DFT results

1. theta-alumina (space group #12), N_{O}, O site in a shell of 4 Al, mean radius 1.93 Å, charge states 0 and -1 with net moments of 1 μB and 0 μB respectively, the 0 state being metastable: r2SCAN mass-weighted displacement ΔQ between the charge states (0/-1) 1.71 amu^½ Å, largest displacement of an atom between the charge states (0/-1) 0.16 Å
2. α-quartz silica, C_{O}–Kᵢ complex, spin state with total moment 0 μB for defect charge +3 and 1 μB for defect charge +2: HSE06 (remark: it has rearranged away from the named sites; the same atoms are lower as another defect; the pair isn't bound at some charges; an unsure charge correction) mass-weighted displacement ΔQ between the charge states (+3/+2) 8.48 amu^½ Å, largest displacement of an atom between the charge states (+3/+2) 0.72 Å
3. beta-silicon nitride, Mg_{Si}–Ti_{Si} complex, spin state with total moment 1 μB for defect charge +1 and 0 μB for defect charge 0: HSE06 mass-weighted displacement ΔQ between the charge states (+1/0) 1.12 amu^½ Å, largest displacement of an atom between the charge states (+1/0) 0.11 Å
4. HfZrO4 (space group Pc), F on O's site next to interstitial H, on the O site with 1 Hf + 2 Zr neighbours at a mean 2.11 Å, net spin 0 μB at charge 0 and 1 μB at charge -1: DD-r2SCAN (remark: one charge is never the lowest (negative U)) mass-weighted displacement ΔQ between the charge states (0/-1) 2.89 amu^½ Å, largest displacement of an atom between the charge states (0/-1) 0.23 Å
5. monoclinic zirconia, Cᵢ, N↑ − N↓ equivalent to 0 μB at q = +4 and 1 μB at q = +3, higher-lying local minimum at q = +3: HSE06 (remark: one charge is never the lowest (negative U)) mass-weighted displacement ΔQ between the charge states (+4/+3) 2.41 amu^½ Å, largest displacement of an atom between the charge states (+4/+3) 0.28 Å
6. anatase titanium dioxide, Cu_{Ti}, spin state with total moment 3 μB for defect charge 0 and 2 μB for defect charge -1: HSE06 (remark: the same atoms are lower as another defect) mass-weighted displacement ΔQ between the charge states (0/-1) 2.45 amu^½ Å, largest displacement of an atom between the charge states (0/-1) 0.20 Å
7. zinc-blende SiGe (space group #216), v_{Ge}–v_{Ge} complex, ordered compound, not a random alloy, M_tot(q = -1) = 1 μB, M_tot(q = -2) = 0 μB: DD-r2SCAN (remark: the same atoms are lower as another defect) mass-weighted displacement ΔQ between the charge states (-1/-2) 2.98 amu^½ Å, largest displacement of an atom between the charge states (-1/-2) 0.30 Å
8. zinc-blende GaAs (space group F-43m), N on As's site next to a vacancy of As, net spin 0 μB at charge +1 and 1 μB at charge 0: DD-r2SCAN (remark: one charge is never the lowest (negative U)) mass-weighted displacement ΔQ between the charge states (+1/0) 4.77 amu^½ Å, largest displacement of an atom between the charge states (+1/0) 0.52 Å
9. 4H-silicon carbide, O_{C}–Sc_{Si} complex, at the h site of C and the k site of Si, spin moment 0 μB in charge state +1 and 1 μB in charge state 0: DD-r2SCAN mass-weighted displacement ΔQ between the charge states (+1/0) 2.80 amu^½ Å, largest displacement of an atom between the charge states (+1/0) 0.51 Å
10. diamond cubic silicon, Sb_{Si}–Te_{Si} complex, spin state with total moment 1 μB for defect charge +2 and 0 μB for defect charge +1: DD-r2SCAN (remark: it has rearranged away from the named sites; the pair isn't bound at some charges) mass-weighted displacement ΔQ between the charge states (+2/+1) 12.21 amu^½ Å, largest displacement of an atom between the charge states (+2/+1) 0.85 Å
11. diamond-cubic Ge (space group Fd-3m), Al on Ge's site next to N on Ge's site, net spin 0 μB at charge 0 and 1 μB at charge -1: DD-r2SCAN (remark: one charge is never the lowest (negative U)) mass-weighted displacement ΔQ between the charge states (0/-1) 5.24 amu^½ Å, largest displacement of an atom between the charge states (0/-1) 0.53 Å
12. an As vacancy near the interface of pseudomorphic Al0.25Ga0.75As on GaAs(001), 3.5 Å into the GaAs from interface 1, at a site bonded to 4 Ga: HSE06 (remark: one site in one model; one charge is only metastable; this method missed its lab check) mass-weighted displacement ΔQ between the charge states (+3/+1) 14.6 amu^½ Å
13. BN (space group F-43m), B on N's site, net spin 1 μB at charge -1 and 0 μB at charge -2: r2SCAN mass-weighted displacement ΔQ between the charge states (-1/-2) 0.60 amu^½ Å, largest displacement of an atom between the charge states (-1/-2) 0.09 Å
14. Al₂O₃/GaN(0001) with N_O near the interface, 0.8 Å into amorphous Al₂O₃ from interface 1, Ga face (0001) of GaN against Al₂O₃, site bonded to 2 Al + 1 Ga: HSE06 (remark: one site in one model; this method missed its lab check; includes rebonding) mass-weighted displacement ΔQ between the charge states (+1/0) 13.4 amu^½ Å
15. magnesium oxide (MgO) (space group #225), Cu_{Mg}, spin state with total moment 1 μB for defect charge 0 and 0 μB for defect charge -1: r2SCAN mass-weighted displacement ΔQ between the charge states (0/-1) 1.39 amu^½ Å, largest displacement of an atom between the charge states (0/-1) 0.19 Å
16. HfSiO4 (space group I41/amd), B on Si's site, net spin 2 μB at charge +1 and 1 μB at charge 0: r2SCAN (remark: the same atoms are lower as another defect; one charge would lose its carrier to a band) mass-weighted displacement ΔQ between the charge states (+1/0) 2.21 amu^½ Å, largest displacement of an atom between the charge states (+1/0) 0.08 Å
17. wurtzite zinc oxide (space group #186), Ir_{Zn}, spin state with total moment 2 μB for defect charge +1 and 3 μB for defect charge 0: HISS mass-weighted displacement ΔQ between the charge states (+1/0) 7.59 amu^½ Å, largest displacement of an atom between the charge states (+1/0) 0.85 Å
18. wurtzite GaN (space group P63mc), interstitial Ta, net spin 1 μB at charge +4 and 0 μB at charge +3, in a metastable form at charge +3: HSE06 (remark: the same atoms are lower as another defect) mass-weighted displacement ΔQ between the charge states (+4/+3) 7.42 amu^½ Å, largest displacement of an atom between the charge states (+4/+3) 0.41 Å
19. Si vacancy near the SiO₂/4H-SiC(11̄00) interface, 1.1 Å from interface 2 inside the 4H-SiC, coordinated by 3 C and 1 O: HSE06 (remark: one site in one model; the defect moves or rebonds away from this site; includes a wider rearrangement of the stack; its rebonding leaves an atom further out short of a bond; a broken-symmetry spin state; this method missed its lab check; includes rebonding) mass-weighted displacement ΔQ between the charge states (0/-2) 15.6 amu^½ Å
20. oxygen vacancy near the a-Al₂O₃/a-SiO₂ interface, distance to interface 2 = 3.2 Å, in a-Al₂O₃, Al coordination number 3: HSE06 (remark: one site in one model; not converged with the cell's size; an unsure charge correction; a lower structure may be missing; this method missed its lab check; includes rebonding) mass-weighted displacement ΔQ between the charge states (+2/0) 18.1 amu^½ Å
21. interstitial H near the interface of Si2N2O on Si(001), 0.5 Å into the Si from interface 1, bonded to 1 Si at charge +1, bonded to 1 Si at charge -1: HSE06 (remark: one site in one model; a metastable level; not converged with the cell's size; this method missed its lab check; includes rebonding) mass-weighted displacement ΔQ between the charge states (0/-1) 8.3 amu^½ Å
22. O interstitial near the o-Hf₀.₅Zr₀.₅O₂(100)/a-SiO₂ interface, within amorphous SiO₂, 4.8 Å off interface 1, attached to 2 Si in charge state q = 0, to 2 Si in charge state q = -2: HSE06 (remark: one site in one model; a metastable level; the defect moves or rebonds away from this site; its depth differs with its charge; this method missed its lab check; includes rebonding) mass-weighted displacement ΔQ between the charge states (0/-1) 19.8 amu^½ Å
23. rutile germanium dioxide (space group #136), Zn_{Ge}, N↑ − N↓ equivalent to 2 μB at q = 0 and 1 μB at q = -1, higher-lying local minimum at q = 0: HSE06 mass-weighted displacement ΔQ between the charge states (0/-1) 2.09 amu^½ Å, largest displacement of an atom between the charge states (0/-1) 0.15 Å
24. β-gallium oxide, v_{Ga}–Hᵢ complex, Ga site in a shell of 4 O, mean radius 1.84 Å, charge states -1 and -2 with net moments of 1 μB and 0 μB respectively, the -2 state being metastable: r2SCAN mass-weighted displacement ΔQ between the charge states (-1/-2) 2.31 amu^½ Å, largest displacement of an atom between the charge states (-1/-2) 0.16 Å